Computed values

compound	case	method	remark	result
InGaZnO4 quenched into the amorphous state at 270 K ps⁻¹	Zn atom (neighbours O at 1.85, 1.88, 2.08 and 2.09 Å; nearest metal In at 3.10 Å; 2.75 Å from the defect) at interstitial H (charge +1; as a hydroxyl; nearest metals In at 2.4 Å, In at 2.6 Å, Zn at 2.8 Å, Zn at 2.8 Å and Ga at 2.8 Å)	r²SCAN	such values missed their lab check; a learned potential made the glass	⁶⁷Zn quadrupolar coupling constant C_Q -30.4 MHz; ηQ 0.76
amorphous indium gallium zinc oxide with an atomic ratio of In:Ga:Zn = 1:1:2	Zn atom (bonded to 4 O and 1 H; to 4 O without the defect; 2.03 Å from the defect) at an O vacancy holding one H (charge +1; as H on metal; the missing O was bonded to 2 Ga and 1 Zn; nearest metals Ga at 1.7 Å, Ga at 1.9 Å, Zn at 2.0 Å, In at 3.2 Å and Zn at 3.4 Å)	HSE06 on r²SCAN geometries	such values missed their lab check; a learned potential made the glass	⁶⁷Zn quadrupolar coupling constant C_Q 14.6 MHz
amorphous In-Ga-Zn oxide (In:Ga:Zn = 1:1:4)	Zn atom (bonded to 4 O; 3.97 Å from the defect) at interstitial H (charge +1; as a hydroxyl; nearest metals Zn at 2.3 Å, Zn at 2.4 Å, Zn at 2.5 Å, Zn at 2.6 Å and In at 2.7 Å)	LAK on r²SCAN geometries	such values missed their lab check; a learned potential made the glass	⁶⁷Zn quadrupolar coupling constant C_Q 16.8 MHz